DFT results

r2SCAN gives a Ga_Al center in HfRuCoAl (#216) (1 of 8 replaced) an energy of substitution of 0.54 eV.
HISS gives the (110) facet of PdCuZnAl (#99) (12.9 Å thick) a computed E_gap of 0.00 eV.
rev-vdW-DF2 predicts that Pd₅S₂ (#2) has a N(E) within ~0.4 eV of E_F of 0.621 states/eV per atom.
HSE06 gives Rb₂TeCl₄Br₂ (#139) a volume per atom of 33.7 Å3/atom.
TASK gives a neutral S_Pd center in PdAgS₄ (#13) (24-atom supercell) (remark: doubtful: the cell's symmetry or starting geometry may have kept it from a lower structure) a N(E) within ~0.4 eV of E_F of 0.462 states/eV per atom.
PBEsol predicts that Rb₂ZrCl₄Br₂ (#87) (remark: doubtful) has a direction-averaged hole mass m_h (harmonic mean) of 1.871 m₀.
PBEsol predicts that the (001) facet of HfGe (#225) (21.5 Å thick) has an electron work function of 4.42 eV.
r2SCAN+SOC gives a Sc_Y center in LaY₂Ir₇Cu₂ (#12) (1 of 6 replaced) (remark: doubtful: it includes the strain energy of another functional's geometry) an energy of substitution of 0.20 eV.
r2SCAN gives a neutral V_Zn center in CaCuZnAl (#160) (32 atoms per supercell, pure elements as reference) a formation energy E_f of 0.94 eV.
HSE06 gives the (001) surface of ScAgTe2 (P-421m) (4.6 Å film) a mean nearest-neighbour (NN) spacing of 2.859 Å, a vertical distance between the film's topmost and bottommost nuclei of 2.959 Å and a shortest interatomic distance of 2.859 Å.
GW (G0W0@r2SCAN) gives a neutral O vacancy (site 3 of 4) in Ba2YB2O6Cl (P21/m) (48-atom cell) a computed occupied-unoccupied gap of 3.922 eV.
PBEsol predicts that Ca₂CuGe₂ (#12) (remark: without LO-TO splitting) has a highest phonon wavenumber at q = 0 (without LO–TO splitting) of 236 1/cm.
HSE06+D3(BJ) gives a free-standing 2D crystal of VSe₅ (#63) (2-layer-thick film) (remark: doubtful: the k-mesh, or the interpolation on it, may be too coarse) a N(E) within ~0.2 eV of E_F of 0.048 states/eV per atom.
rev-vdW-DF2 gives a neutral V_Sb center in Ti₂TaSb (#131) (32-atom supercell) a N(E) within ~0.4 eV of E_F of 1.379 states/eV per atom.
PBEsol predicts that BaVNiP₂ (#119) (remark: without LO-TO splitting) has a highest phonon wavenumber at q = 0 (without LO–TO splitting) of 419 1/cm.
r2SCAN gives Zn₂SiF₈ (#12) an electron effective mass of 0.52 m₀.
HSE06 gives the (110) surface of Pd8ZnIn2 (C2/m) (7.8 Å film) a N(E) within ~0.2 eV of E_F of 0.291 states/eV per atom.
HSE06+D3(BJ) predicts that a free-standing 2D crystal of W₂Se₃Te (#6) (layer count 1) (remark: doubtful) has a computed E_gap of 0.41 eV.
r2SCAN gives a free-standing 2D crystal of MoVPt₂Se₈ (#3) (2-layer-thick film) a net magnetic moment μ of 0.08 Bohr magnetons per atom.
B1WC gives Ga₃Al₅P₇As (#160) a computed largest gap near E_F of 2.234 eV and a computed occupied-unoccupied gap of 2.234 eV.
PBEsol gives Pt₂Co₃Rh₅Ni₆ (#42) a volume per atom of 12.2 Å3/atom.
r2SCAN-L gives La₂Pt₂In (#127) a N(E) within ~0.4 eV of E_F of 0.643 states/eV per atom.
PBEsol predicts that an In_Ge center (5-fold site) in ThIr₂Ge₂ (#67) (1 of 12 replaced) has an energy of substitution of 1.70 eV.
LDA predicts that the (110) facet of IrRhNi₂Al₄ (#123) (8.3 Å thick) (remark: doubtful: it includes the strain energy of another functional's geometry) has a surface energy of 2.17 J/m2.
r2SCAN predicts that Y₂Pt₃AlSi₄ (#115) has a N(E) within ~0.4 eV of E_F of 0.270 states/eV per atom.
MACE-MPA-0 (machine-learned potential) gives the (001) facet of Li₂O (#136) (12.2 Å thick) a surface energy of 1.22 J/m2.
r2SCAN+D3(BJ) gives a Br_Te center (site 1 of 2) in Hf₄SnSe₈Te₂ (#156) (1 of 6 replaced) a N(E) within ~0.4 eV of E_F of 0.176 states/eV per atom.
LDA predicts that the (100) facet of GaAlBAs₃ (#44) (3.8 Å thick) has a VBM depth below vacuum of 5.18 eV.
PBEsol+SOC predicts that vanadium substituting for hafnium in Ba₃Hf₂O₇ (#139) (1 of 4 replaced) has a maximum atom-resolved spin moment of 0.925 μ_B and a maximum absolute local orbital moment of 0.035 μ_B.
PET-OMat-S (machine-learned potential) gives Sn substituting for Ge in GeSi5 (Amm2) (1 in 12) an energy of substitution of 0.50 eV.
r2SCAN predicts that a neutral V_Mo center (site 1 of 2) in TaW₃Mo₂N₆ (#8) (36-atom supercell) has an average displacement of first-nearest-neighbor atoms away from the defect site of 0.043 Å and a largest atomic shift in the host crystal of 0.122 Å.
LDA gives SrPdSi3 (I4mm) a N(E) within ~0.2 eV of E_F of 0.332 states/eV per atom.